DFT results

With r2SCAN+rVV10, we obtain for a film of In (101) on NiTiO3 (0001) (remark: this method failed a lab check: work of separation) a work of separation of 1.06 J/m². With r2SCAN+rVV10 with HSE06 band edges, we obtain for the MgRh2O4 (100)/SrHfO3 (010) interface a valence offset (film less substrate) of -0.03 eV and a conduction offset (film less substrate) of -2.66 eV. Calculations on P42/mnm RuO2(101) on P63/mmc CaIn2P2(0001) with r2SCAN+rVV10 (remark: this method failed a lab check: work of separation) yield a work of separation of 1.86 J/m². With HSE06 hybrid DFT, we obtain for the ZnSnAs2 (110)/AlInP2 (112) [zincblende (110)] interface, fit 3 (remark: not checked against measurements) a valence offset (film less substrate) of 0.73 eV and a conduction offset (film less substrate) of -0.80 eV. With r2SCAN meta-GGA, we obtain for the GaN (000-1)–PdSn4 interface an interface energy of 1.18 J/m². Calculations on V (110) deposited on BaO-ended BaTiO3 (001) with r2SCAN+rVV10 (remark: the interface didn't stay intact) yield a spacing of 2.31 Å. With r2SCAN+rVV10 with HSE06 band edges, we obtain for single-layer WS2 contacted by Au (100) (remark: this method failed a lab check: a barrier's change between two contacts, against spectra) an electron barrier of 0.843 eV and a hole barrier of 1.223 eV. With r2SCAN+rVV10 with HSE06 band edges, we obtain for single-layer α-In2Se3 (tetrahedral In down) contacted by ZrC (100) (remark: this method failed a lab check: a barrier's change between two contacts, against spectra) an electron barrier of 0.178 eV and a hole barrier of 1.359 eV. Calculations on Mo (110) deposited on Ta-ended Ta2N (0001) with r2SCAN+rVV10 yield a work of separation of 6.36 J/m², a work of adhesion (at most twice the metal's surface energy) of 6.36 J/m², a contact angle of 28 degrees and a spacing of 2.25 Å. Calculations on GaSb/In0.25Ga0.75Sb on GaSb(001) with HSE06 + spin-orbit coupling yield an electron barrier from the first layer into the second of -0.107 eV, a hole barrier from the first layer into the second of -0.083 eV, a theoretical first layer's gap of 0.589 eV and a theoretical second layer's gap of 0.400 eV. Calculations on a largely disordered RuZr gate on HfSiO4, with 2 interfacial O atoms per nm² with r2SCAN meta-GGA (remark: a learned potential made the glass) yield a work function of the parted electrode of 3.565 eV and a unrelaxed work of separation of 2.524 J/m². Calculations on amorphous Y0.7Si0.3O1.41N0.16 on GaN with r2SCAN meta-GGA (remark: a learned potential made the glass) yield an insulator density of 4.340 g/cm³ and an insulator's optical permittivity of 3.483. Calculations on Ti5Si3(0001)/Si(111) contact with Al dopant atoms on interfacial Si sites (0.49×10¹⁴/cm²) with r2SCAN meta-GGA (remark: another sort of site lies lower; an idealized interface; this method failed its lab check) yield a shift of the electron barrier (doped less clean) of 0.02 eV. With r2SCAN meta-GGA, we obtain for an InTa gate on ZrO2 (remark: a learned potential made the glass; this method failed a lab check: effective work function on HfO₂) an effective work function of 4.008 eV. Calculations on a film of FePt (101) on La2SiO5 (010) with r2SCAN+rVV10 yield a shortest distance across of 1.94 Å and an interface dipole of 1.52 eV. Calculations on a crystalline Ta3YN4 gate on Al2O3 with r2SCAN meta-GGA (remark: a learned potential made the glass; this method failed its lab check) yield an effective work function of 3.474 eV. Calculations on a crystalline VWN2 gate on Al2O3 with r2SCAN meta-GGA (remark: a learned potential made the glass) yield a work function of the parted electrode of 3.566 eV and a unrelaxed work of separation of 1.759 J/m². Calculations on the In0.375Al0.5Ga0.125N/GaN heterojunction on a (10−10) GaN substrate with HSE06 + spin-orbit coupling yield an electron barrier from the first layer into the second of 0.490 eV and a theoretical second layer's gap of 3.222 eV. With r2SCAN+rVV10, we obtain for a film of HgCdTe2 (100) [zincblende (110)] on MgAl2O4 (110) a work of separation of 0.50 J/m², a shortest distance across of 2.20 Å and an interface dipole of 0.14 eV. With r2SCAN meta-GGA, we obtain for Cr3Si on Si(001), with segregated In an interface energy of 1.81 J/m². Calculations on the Ga0.875In0.125P/GaP0.9375As0.0625 heterojunction on a (110) GaP substrate with HSE06 + spin-orbit coupling yield an electron barrier from the first layer into the second of 0.090 eV, a hole barrier from the first layer into the second of 0.033 eV, a theoretical first layer's gap of 2.028 eV and a theoretical second layer's gap of 2.151 eV. With r2SCAN meta-GGA, we obtain for the AlGaN2 (000-1)–ScIn3 interface an interface energy of 0.38 J/m². Calculations on bilayer PbBi2Se4 with r2SCAN+rVV10 (remark: this method failed a lab check: work of separation) yield a work of separation of 0.297 J/m². With r2SCAN+rVV10 with HSE06 band edges, we obtain for YB12 (100)/RbLaO2 (10-14) (remark: this method failed a lab check: a barrier's change between two metals on one substrate) an electron barrier of 1.43 eV and a hole barrier of 3.31 eV.